Simulation summary

detailed balance with unit sticking on r²SCAN+rVV10//rev-vdW-DF2 run on C2H6* on Al-terminated NiAl(100) (remark: the same calculation in rev-vdW-DF2 missed its lab check on binding energies) finished: log10 of the desorption rate constant in s⁻¹ at 200 °C = 11.9, log10 of the desorption rate constant in s⁻¹ at 300 °C = 12.1, log10 of the desorption rate constant in s⁻¹ at 400 °C = 12.1
detailed balance with unit sticking on r²SCAN+rVV10//rev-vdW-DF2 run on HI adsorbed on the Al/Cu-terminated (001) surface of η2-CuAl, indexed with b < c < a (remark: the same calculation in rev-vdW-DF2 missed its lab check on binding energies; some starts fell apart, so it may be short-lived) finished: log10 of the desorption rate constant in s⁻¹ at 200 °C = 10.9, log10 of the desorption rate constant in s⁻¹ at 300 °C = 11.5, log10 of the desorption rate constant in s⁻¹ at 400 °C = 11.9